Calculated properties

Crystal  Case  Functional  Remark  Fermi velocity relative to that of the undoped band, corrected for supercell zone folding  Unfolded spectral weight at the Fermi wave vector k<sub>F</sub> [%]  H character of the band at the Fermi surface [%]  pre-doping band weight on the replaced atom at E<sub>F</sub> [%]
Ia-3 phase of In<sub>2</sub>O<sub>3</sub> with hydrogen incorporated at 2.08% of its oxygen sites (9.5×10²⁰ dopants per cm³)  without spin-orbit coupling, periodic arrangement of neutral dopant atoms, undoped bulk r2SCAN cell dimensions  TASK on r²SCAN geometries  not checked against measurements  0.89  91  0.8  0.9